- CuAlSeS [#9]: PET-OMat-S (machine-learned potential) ΔEf -0.72 eV atom⁻¹
- In4Sb2Te9 [#12]: mBEEF (remark: doubtful: it includes the strain energy of another functional's geometry) ΔEf -0.23 eV atom⁻¹
- intermetallic TaRhCoZn [#216]: optPBE-vdW (remark: doubtful: it includes the strain energy of another functional's geometry) ΔEf -0.33 eV atom⁻¹
- yttrium tin telluride Y4SnTe4 [#12]: HSE (remark: doubtful: it includes the strain energy of another functional's geometry) ΔEf -1.53 eV atom⁻¹
- Sr8TeSe5 [#12]: GGA-PBEsol ΔEf -1.68 eV atom⁻¹
- magnesium lead tin telluride MgPb2Sn3Te6 [#12]: r²SCAN (remark: doubtful: it includes the strain energy of another functional's geometry) ΔEf -0.43 eV atom⁻¹
- In3AlGaP5 [Pm]: SOGGA ΔEf -0.23 eV atom⁻¹
- Y4N2STeSe [#8]: r²SCAN ΔEf -2.09 eV atom⁻¹
- PdPb2 [I4/mcm]: DFT-LDA ΔEf -0.23 eV atom⁻¹
- intermetallic RuCo6Rh2 [#71]: GGA-PBEsol ΔEf 0.12 eV atom⁻¹
- intermetallic Ag3Cu7 [#123]: GGA-PBEsol ΔEf 0.04 eV atom⁻¹
- intermetallic IrCu2Al4 [#65]: vdW-DF3-opt2 (remark: doubtful: it includes the strain energy of another functional's geometry) ΔEf -0.47 eV atom⁻¹
- Mn5Te6 [R-3]: GGA-PBEsol ΔEf -0.08 eV atom⁻¹
- intermetallic Au5Cu2 [#15]: PET-OMAD-S (machine-learned potential) ΔEf -0.01 eV atom⁻¹
- cadmium mercury telluride Cd2HgTe3 [#44]: MS-B86bl (remark: doubtful: it includes the strain energy of another functional's geometry) ΔEf -0.37 eV atom⁻¹
- Pt4Ni3Ga [I4/mmm]: HSE (remark: doubtful: it includes the strain energy of another functional's geometry) ΔEf -0.50 eV atom⁻¹
- lanthanum ruthenium gallium carbide La2Ru2Ga2C [#12]: N12 (remark: doubtful: it includes the strain energy of another functional's geometry) ΔEf -0.52 eV atom⁻¹
- barium magnesium tin arsenide BaMgSnAs2 [#36]: PET-OMat-S (machine-learned potential) ΔEf -0.66 eV atom⁻¹
- V4Cr4Mo [Cm]: GGA-PBEsol ΔEf -0.08 eV atom⁻¹
- Cd3HgMg4S2Se6 [Cm]: WC (remark: doubtful: it includes the strain energy of another functional's geometry) ΔEf -0.90 eV atom⁻¹
- yttrium indium oxide Y6In3O2 [#139]: r²SCAN+rVV10 ΔEf -1.53 eV atom⁻¹
- barium lutetium oxide Ba3Lu2O6 [#139]: MACE-MPA-0+D3(BJ) (machine-learned potential) ΔEf -3.26 eV atom⁻¹
- Pt3Pd2 [I4/mmm]: PET-OMat-S (machine-learned potential) ΔEf -0.04 eV atom⁻¹
- intermetallic Ru3Pt5 [#123]: DFT-LDA (remark: doubtful: it includes the strain energy of another functional's geometry) ΔEf 0.04 eV atom⁻¹